An O atom (bonded to 2 Ga and 1 Zn; 2.72 Å from the defect) at interstitial H (charge -1; as H on metal; nearest metals Ga at 1.5 Å, Zn at 2.1 Å, Ga at 2.5 Å, Ga at 2.8 Å and Ga at 2.9 Å) in amorphous Ga-Zn-O with Ga:Zn = 5:1 was studied in DFT-r2SCAN (remark: not checked against measurements; a learned potential made the glass; usually not the lowest form at this charge; without the cell's charged background, about 0.2 eV higher per unit of positive charge; with the core hole its sign may differ), where its initial-state O 1s binding-energy shift (relative to its element's mean in the defect-free film) equals 0.23 eV and its initial-state O 1s binding-energy shift (relative to the same atom without the defect) equals 0.27 eV. Within DFT-r2SCAN, an O atom (bonded to 2 In and 1 Ga; 3.72 Å from the defect) at interstitial H (charge -1; as H on metal; nearest metals Ga at 1.5 Å, Ga at 2.4 Å, Ga at 2.8 Å, Ga at 3.1 Å and Ga at 3.3 Å) in amorphous InGaZnO_x (In/Ga/Zn molar ratio 2/3/1) (remark: not checked against measurements; a learned potential made the glass; usually not the lowest form at this charge; includes a lasting rearrangement of the glass; without the cell's charged background, about 0.2 eV higher per unit of positive charge; with the core hole its sign may differ) is found to have an initial-state O 1s binding-energy shift (relative to its element's mean in the defect-free film) of 0.26 eV and an initial-state O 1s binding-energy shift (relative to the same atom without the defect) of 0.24 eV. Within DFT-r2SCAN, an O atom (bonded to 3 Ga; 3.58 Å from the defect) at interstitial H (charge -1; as a hydroxyl; nearest metals Ga at 2.4 Å, Zn at 2.5 Å, Zn at 2.7 Å, Ga at 3.2 Å and Ga at 3.2 Å) in amorphous Ga-Zn-O with Ga:Zn = 2:1 (remark: not checked against measurements; a learned potential made the glass; metals trap two of the electrons; without the cell's charged background, about 0.2 eV higher per unit of positive charge; with the core hole its sign may differ) is found to have an initial-state O 1s binding-energy shift (relative to its element's mean in the defect-free film) of 0.12 eV and an initial-state O 1s binding-energy shift (relative to the same atom without the defect) of 0.01 eV. An O atom (bonded to 1 Ga and 3 Zn; 3.61 Å from the defect) at interstitial H (charge +1; as a hydroxyl; nearest metals Zn at 2.3 Å, Zn at 2.4 Å, Zn at 2.4 Å, Zn at 2.6 Å and Ga at 3.6 Å) in amorphous Ga-Zn-O with Ga:Zn = 1:1 was studied in DFT-r2SCAN (remark: not checked against measurements; a learned potential made the glass; without the cell's charged background, about 0.2 eV higher per unit of positive charge; with the core hole its sign may differ), where its initial-state O 1s binding-energy shift (relative to its element's mean in the defect-free film) equals 0.15 eV and its initial-state O 1s binding-energy shift (relative to the same atom without the defect) equals 0.31 eV. An O atom (of a hydroxyl; neighbours Ga at 1.85 Å (which has 4 O), In at 2.35 Å (6 O), In at 2.49 Å (6 O); H at 1.013 Å; 1.01 Å from the defect) at interstitial H (charge +1; as a hydroxyl; nearest metals Ga at 2.4 Å, In at 2.8 Å, Ga at 2.8 Å, In at 3.0 Å and Ga at 3.1 Å) in amorphous In-Ga-O with In:Ga = 1:2 was studied in DFT-r2SCAN (remark: not checked against measurements; a learned potential made the glass; without the cell's charged background, about 0.2 eV higher per unit of positive charge; with the core hole its sign may differ), where its initial-state O 1s binding-energy shift (relative to its element's mean in the defect-free film) equals 0.85 eV and its initial-state O 1s binding-energy shift (relative to the same atom without the defect) equals 1.36 eV.